Simulation summary

NbLaBa2O6 (C2/m) | GGA-PBEsol | lowest optical phonon at the zone centre (negative if imaginary) 64.23 cm⁻¹
Cu4YIn (F-43m) | GGA-PBEsol | lowest optical phonon at the zone centre (negative if imaginary) 114.5 cm⁻¹
Al7N2P5 (R3m) | SevenNet-l3i5 (machine-learned potential) | lowest optical phonon at the zone centre (negative if imaginary) 58.21 cm⁻¹
HgCd2Mg2Te5 (R3m), P = 1.5 GPa | HSE06 | lowest optical phonon at the zone centre (negative if imaginary) 18.92 cm⁻¹
beta-tungsten disilicide, [1-100] axis strained uniaxially by -1% | MACE-MPA-0 (machine-learned potential) | lowest optical phonon at the zone centre (negative if imaginary) 123.0 cm⁻¹
titanium dioxide(B), [010] axis strained uniaxially by -0.5% | r²SCAN | lowest optical phonon at the zone centre (negative if imaginary) 130.6 cm⁻¹ | mean electronic relative permittivity 5.526 | long-wavelength refractive index (mean over directions) 2.351 [measured: unstrained TiO2 (anatase, I41/amd): refractive index 2.55 (powder); unstrained TiO2 (rutile, P42/mnm): electronic permittivity 7.3 (square of refractive index)]
AuRbCsF6 (Cm), (010) in-plane biaxial strain of +1% | r²SCAN | lowest optical phonon at the zone centre (negative if imaginary) 56.25 cm⁻¹
hexagonal diamond silicon (P6_3/mmc), [0001] axis strained uniaxially by -0.5% | r²SCAN | lowest optical phonon at the zone centre (negative if imaginary) 107.7 cm⁻¹ | mean lattice thermal conductivity at 300 K 128.7 W/(m K) | lattice thermal conductivity across the c axis at 300 K 133.1 W/(m K) | lattice thermal conductivity along the c axis at 300 K 119.8 W/(m K) | mean lattice thermal conductivity at 300 K with a single isotope of each element 136.4 W/(m K) [measured: unstrained Si (Fd-3m): thermal conductivity 150 W/(m K) (bulk); unstrained Si (diamond cubic, Fd-3m): thermal conductivity 150 W/(m K) (300 K); unstrained Si (fcc, Fd-3m): thermal conductivity 148 W/(m K) (298 K)]
tungstenite (tungsten disulfide) (P6_3/mmc) | GFN1-xTB (tight binding) (remark: doubtful: it relaxed to a cell whose proportions differ from the given one's by over 8%) | lowest optical phonon at the zone centre (negative if imaginary) 23.51 cm⁻¹
inverse Heusler SnRuMn2 (F-43m), (111) in-plane biaxial strain of -1.5% | r²SCAN | lowest optical phonon at the zone centre (negative if imaginary) 145.6 cm⁻¹
RbHI2 (I4/mcm), lattice fixed to that of CsHI2 | HSE06 | lowest optical phonon at the zone centre (negative if imaginary) 16.23 cm⁻¹
NiIr2W (I4/mmm) | vdW-DF2 | lowest optical phonon at the zone centre (negative if imaginary) 110.2 cm⁻¹